First-principles data

Formula & Case & Theory & Remark & Adsorbate binding energy E$_b$ (more negative = stronger binding) [eV] \\
\hline
HCOOH(ads) on a-SiO$_2$, OH site density 4.1 /nm² & molecular adsorbate, areal density 0.69 nm⁻² & r2SCAN+rVV10 & this method missed its lab check; one small patch, and a learned potential made the glass; the surface is metastable, as it has a lower form & -0.92 \\
MeNH2 adsorbed on amorphous HfO2 with 6.7 OH per nm² & molecular adsorbate, areal density 0.84 nm⁻² & ωB97M-V//r2SCAN+rVV10 & not checked against measurements; one small patch, and a learned potential made the glass & -1.29 \\
SiCl4 adsorbed on Si(111), with one H on each top Si atom & coverage 0.87 per nm², intact & HSE06-D3//r2SCAN+rVV10 & not checked against measurements & -0.41 \\
CH$_3$F(ads) on a-Al$_2$O$_3$, OH site density 7.2 /nm² & molecular adsorbate, areal density 0.90 nm⁻² & ωB97M-V//r2SCAN+rVV10 & not checked against measurements; one small patch, and a learned potential made the glass; the surface is metastable, as it has a lower form & -0.64 \\